DFT results

Crystal; Symmetry; Case; Method; Remark; Result
one H2 molecule on free-standing graphene with a divacancy whose 4 rim atoms each carry one H; -; -; transition-state theory on RPBE-D3(0) on r2SCAN+rVV10 geometries; "not checked against measurements; rough, by a factor of ten or more; no tunnelling"; "log10 of the permeation rate per pore in s⁻¹ from the gas at 1 bar and 25 °C -34.1; log10 of the permeation rate per pore in s⁻¹ from the gas at 1 bar and 400 °C -11.2"
alpha-GaN; -; P–As complex (P_N–As_N), charge +1, spin 1/2, about C1 symmetry, nucleus: Ga with 3 N at 1.92 to 1.93 Å and 1 As at 2.29 Å, 2.29 Å from the atom with the most spin, the higher in isotropic coupling's size of 2 such; r2SCAN on HSE06 geometries; -; "⁶⁹Ga quadrupolar coupling constant CQ 12.3 MHz; Voronoi spin population of the atom 0.001 electrons"
SiH2Cl adsorbed on Ni/Si-terminated NiSi(111) precovered with 1.9 (EtCp) per nm²; -; supercell area of 1.54 nm²; rev-vdW-DF2; "this method missed its lab check on clean surfaces; the clean surface's cell may differ in width"; change in adsorption energy relative to the clean surface (positive = weaker binding) -0.05 eV
near-interfacial V_O in an amorphous Al2O3/SiO2 bilayer, both layers amorphous; -; 2.6 Å into the amorphous Al2O3 from interface 1, total charge 0, reaction: the O vacancy + H2 → 2 H on its cations; HSE06; "one path at one site in one model; not checked against measurements"; "forward reaction barrier 0.33 eV; Ea,rev 2.34 eV; energy change of the reaction (products minus reactants) -2.01 eV"
α-cristobalite SiO2(101) with 4.9 single silanols per nm²; -; "band of the twist of CH2 bonded to two C (mixed with the bend of CH bonded to two C and Ir; wag of CH2 bonded to two C; 5 modes per cell) at the reacting site after the step O-H* + Ir(EtCp)(cod) → O-Ir(cod)* + EtCpH (cod = 1,5-cyclooctadiene), 1.6 nm² cell"; PBEsol; "not checked against measurements; another conformer than in r2SCAN+rVV10; the product may have lower forms; rough, from few k-points"; IIR per cell (in-plane, x + y) 5.9 km/mol
amorphous Ga2O3; -; O atom (bonded to 3 Ga at 1.84 to 1.96 Å) (the lower in coupling of 2 such), defect-free, quenched sample 6; r²SCAN; "such values missed their lab check; a learned potential made the glass"; "¹⁷O NMR quadrupolar coupling parameter C_Q 5.83 MHz; ηQ 0.24"
TaC; Fm-3m; vanadium-for-Ta substitution; r²SCAN; -; "net Bader charge of vanadium 1.51 e; magnetic moment on the V atom 1.32 Bohr magnetons; Ω_rel -2.6 Å3; shortest V-C interatomic distance 2.21 Å"
hydroxylated bixbyite In2O3(111), with 3.4 bridging OH per nm²; -; reaction OH* + MeOH → OMe* + H2O (surface group's replacement), 1.78 nm² cell; r2SCAN+rVV10; -; "zero-point vibrational energy (ZPVE) correction to the barrier height, measured from the adsorbed state -0.01 eV; zero-point vibrational energy (ZPVE) correction to the TS energy, relative to the separated reactants 0.06 eV; ΔE_ZPE of adsorption, prior to reaction 0.07 eV; zero-point energy correction to the reaction energy from the separated reactants to the separated products -0.06 eV"
transition state of the gas-phase addition MoO2(acac)2 + SiH2Cl2 → MoO(SiH2ClO)(acac)2Cl; -; "singlet path; acac: acetylacetonate"; ωB97X-D3(BJ); -; "magnitude of ν_imag 137 cm^-1; Hirshfeld charge of the first reactant fragment 0.40 e"
near-interface V_As plus F for Al2O3 on Ga-terminated GaAs(001); -; GaAs side, 1.7 Å from interface 1, i.e. the upper (001) face of GaAs with cation termination meeting Al2O3; HSE06; "one site in one model; its depth differs with its charge"; "net spin magnetic moment in charge state -1 1 Bohr magnetons; shortest bond length of the F atom, to Ga, charge state -1 1.790 Å; IAO partial charge on F (charge state -1) -0.54 e; maximum Hirshfeld spin moment on a single atom (Ga), charge state -1 0.18 Bohr magnetons"
aminated monoclinic HfO2(001) with surface densities of 3.8 bridging NH2/nm² and 3.8 bridging OH/nm²; -; loss peak (mostly the symmetric N-H stretch of NH2 bonded to two Hf) in the infrared difference spectrum (after less before, reacting groups only, field normal to the surface, 20 cm-1 line width) of the step N-H* + SiMe3(NMe2) → N-SiMe3* + HNMe2, 1.1 nm² surface cell; r2SCAN+rVV10; "such values missed their lab check in r2SCAN+rVV10; the product may have lower forms"; harmonic vibrational frequency 3474 cm^-1
C-type Sc2O3; -; Co interstitial defect (Co_i); HSE06; "a lower state may be missing; a further charge may be stable; this method missed its lab check"; maximum stable charge state 3 e
single interstitial Ir atom in a-Sc2O3; -; charge state q = -1, electron chemical potential at midgap, average over the cells' most stable sites; r2SCAN+rVV10 on r2SCAN geometries; "not checked against measurements; a learned potential made the glass"; "E_sol (ref. bulk Ir) 3.82 eV; solution energy relative to a free Ir atom -3.75 eV"
bare AlN(10-10); -; "C atom (in C2H6N; bonded to 3 H and N; C-N 1.44 Å) of the adsorbed product of the step Hf(NMe2)4 → Hf(NMe2)3* + NMe2*, coverage 1.08 per nm²"; HSE06 ΔSCF on r2SCAN+rVV10 geometries; "not checked against measurements; the product may have lower forms"; C 1s binding-energy shift relative to gas-phase Hf(NMe2)4 (C bonded to 3 H and N), averaged over 8 atoms of this kind -0.49 eV
AlN (P63mc) with C on 2.78% of the Al sites (1.3×10²¹ cm⁻³); -; periodic array of neutral dopants, at the undoped r2SCAN lattice, site symmetry m, no spin-orbit coupling; LAK on r2SCAN geometries; not checked against measurements; "computed bandgap of the undoped material 5.365 eV; energy separation of filled and empty bands in the doped crystal at the calculated k-points 2.171 eV"
hydroxylated anatase TiO2(001), with 4.7 terminal OH per nm²; -; N atom (bonded to C and N, and to Ti of the surface) of intact adsorbed 1,2,4-triazole, coverage 0.78 per nm²; PBEsol ΔSCF on r2SCAN+rVV10 geometries; "not checked against measurements; the real surface's full reconstruction is left out"; core-level N 1s binding-energy shift (relative to N bonded to C and N in gaseous triazole) -0.12 eV
α-Al2O3; R-3c; F on O's site next to Ge on Al's site, charge +1, spin 1/2, about C1 symmetry, nucleus: O with 3 Al at 1.86 to 1.96 Å and 1 Ge at 1.91 Å, 1.91 Å from the atom with the most spin; r2SCAN on HSE06 geometries; "this charge is never the stable one; in a test radical the isotropic part was over 25% off the all-electron value"; "isotropic hyperfine parameter a for ¹⁷O -108 MHz; ¹⁷O anisotropic hfi parameter (A∥ − a)/2 -20.1 MHz"
perovskite SrZrO3 with 1 Sc_Zr and 1 Ta_Zr substitutions in 8 formula units; -; stress-free P-1 structure, most stable ordering found, pseudocubic frame with a ≤ b ≤ c; PBEsol; not checked against measurements; "unit-cell dimension a 4.068 Å; lattice parameter b 4.073 Å; cell parameter along the c axis 4.075 Å; cell volume divided by the number of formula units 67.51 Å3; average cation–anion–cation bond angle between linked octahedra 156.2 degrees; maximum lattice angle deviation from 90° 0.5 degrees"
baddeleyite (ZrO2); -; Pd-for-Zr substitution (Pd_Zr), charge +1, spin 1/2, about C1 symmetry, nucleus: Zr with 7 O at 2.05 to 2.36 Å, 2.36 Å from the atom with the most spin; HSE06; "hardly checked against measurements for such a metal; a lower, rearranged state exists; the isotropic part is numerically unsure by about 3 MHz; the isotropic part lacks core polarization"; ⁹¹Zr Fermi contact term A_iso 6.97 MHz
ferroelectric orthorhombic (Pca2_1) HfO2 with 3.12% uncompensated oxygen vacancies (per O site); -; biaxially strained (0%) (111) film, Hf32O62 cell, single-domain polarization reversal passing through the tetragonal phase; r2SCAN+rVV10; "this method missed its lab check; real films switch at far lower fields"; "Ec,int from the path's maximum slope, forward direction 19.4 MV/cm; intrinsic coercive field from max. dE/dP along the path, backward switching 20.0 MV/cm"
a-InZnO (In:Zn = 2:1); -; "O atom (bonded to 3 In and 1 Zn; to 2 In and 2 Zn without the defect; 2.66 Å from the defect) at an O vacancy (charge +2; the missing O was bonded to 3 In; nearest metals In at 2.0 Å, In at 2.0 Å, In at 2.2 Å, In at 3.4 Å and In at 3.4 Å)"; r²SCAN; "such values missed their lab check; a learned potential made the glass"; "¹⁷O NMR quadrupolar coupling parameter C_Q -3.15 MHz; ηQ 0.20"
amorphous Si44O66 cell representing SiOₓ at x = 1.5; -; one Ar atom, at one cell's bottleneck, in a ring of 6 Si and 6 O atoms, centred 1.95 Å from the nearest atom of the undisturbed glass, closest contact Ar to O 2.48 Å, at the transition state; r2SCAN+rVV10; the glass is a bond-switching model; "ω_harm of the guest (highest mode, fixed host) 300 cm^-1; harmonic wavenumber ν̃ of the 2nd highest guest mode in a rigid glass matrix 220 cm^-1"
TiAlN2; I41/amd; Os migration by the interstitial mechanism, an ordered alloy; r²SCAN; not checked against measurements; "energy barrier for migration parallel to [100] 1.98 eV; migration barrier in all three dimensions 2.14 eV; highest saddle-point energy along the Os diffusion path relative to bulk Os 12.53 eV"
AlH(CH2CHCH2) adsorbed on the (10-11) facet of Ni2Al3 with Al as the terminating layer; -; -; rev-vdW-DF2; this method missed its lab check; formation energy w.r.t. Al(s) + CH4(g) + H2(g) 1.63 eV
ZrAl3; I4/mmm; D023 structure, in tension along [100], other stresses relaxed; RPBE; -; "σ_true at 1% tensile strain 1.75 GPa; σ_true at 2.5% tensile strain 4.30 GPa; σ_true at 5% tensile strain 8.17 GPa; σ_true at 7.5% tensile strain 11.5 GPa; σ_true at 10% tensile strain 14.3 GPa"
non-crystalline In–Ga–Zn oxide with [In]:[Ga]:[Zn] = 3:2:1; -; "O atom (bonded to 1 In, 1 Ga and 1 Zn; 3.31 Å from the defect) at an O vacancy (charge +2; the missing O was bonded to 1 In, 1 Ga and 1 Zn; nearest metals In at 2.2 Å, Ga at 2.5 Å, Zn at 2.7 Å, Zn at 2.7 Å and In at 3.5 Å)"; HSE06 on r2SCAN geometries; "such values missed their lab check; a learned potential made the glass"; ¹⁷O NMR quadrupolar coupling parameter C_Q 4.60 MHz
ZrC; Fm-3m; interstitial Ag; r²SCAN; "not checked against measurements; it pushes an atom of C off its site"; solution energy of Ag relative to bulk Ag 7.25 eV
a-InZnO (In:Zn = 5:1); -; "O atom (bonded to 3 In and 1 Zn; 3.29 Å from the defect) at an O vacancy holding one H (charge +1; as H on metal; the missing O was bonded to 2 In and 2 Zn; nearest metals Zn at 1.9 Å, In at 2.2 Å, In at 2.3 Å, Zn at 2.7 Å and In at 3.8 Å)"; HSE06 on r2SCAN geometries; "such values missed their lab check; a learned potential made the glass; the sign means little, as η is near 1"; ¹⁷O NMR quadrupolar coupling parameter C_Q -2.98 MHz
gold at the Σ5 (001) twist grain boundary in face-centered cubic copper; -; solute coverage of one atom per 0.64 nm²; RPBE; only its sign in r2SCAN was checked against measurements; free-surface minus interface segregation energy per solute atom (Rice-Wang, negative = embrittling), with the most stable site on either fracture surface -0.10 eV
InAl3P4; P-43m; Nb on In's site, an ordered alloy; r2SCAN with HSE06 band edges; -; "maximum stable charge state 2 e; lowest value of q among the stable charge states 0.00 e"
[Sn(C2O4)2(H2O)2] in aqueous solution; -; "octahedral, singlet, ligand bound by 4 carboxyl O; ligand, in any protonation state: oxalate"; B3LYP-D4/C-PCM with 12 explicit outer waters; -; "mean tin–carboxyl oxygen bond length 2.087 Å; mean bond length ⟨Sn–Ow⟩ 2.079 Å; number of hydrogen bonds accepted from the solute by outer-shell water molecules 4; count of accepted hydrogen bonds from outer-sphere water 4"
Rh(C2H4)2* dissociation to Rh(C2H4)* and C2H4* on Al–Rh-terminated RhAl(110) with an adlayer of 11.9 Al atoms nm⁻²; -; supercell area of 1.01 nm²; rev-vdW-DF2; this method puts whole depositions too far uphill; ΔE of reaction with adsorbates at infinite separation -0.93 eV